Computed values

compound  case  functional  remark  isotropic hyperfine constant A_iso of ¹¹⁵In [MHz]  principal value of A(¹¹⁵In) with the smallest magnitude [MHz]  ¹¹⁵In A-tensor principal value (middle by absolute value) [MHz]  largest-magnitude principal value of the ¹¹⁵In hyperfine tensor [MHz]
low-density non-crystalline InGaZnO₄ (mass density 5.24 g/cm³)  In atom (neighbours O at 2.08, 2.14, 2.26 and 2.31 Å; nearest metal Zn at 3.21 Å; 1.8 Å from the defect) with the most spin in its sphere at an O vacancy (charge +1; the missing O was bonded to 1 In, 1 Ga and 1 Zn; nearest metals In at 1.8 Å, Zn at 2.1 Å, Ga at 2.8 Å, In at 3.0 Å and Ga at 3.3 Å)  r²SCAN  not checked against measurements; a learned potential made the glass; this method's Ga and In couplings were 30 to 70% too small in two measured radicals; the isotropic part lacks core polarization; this form is never the stable one in HSE06  4880  4790  4791  5059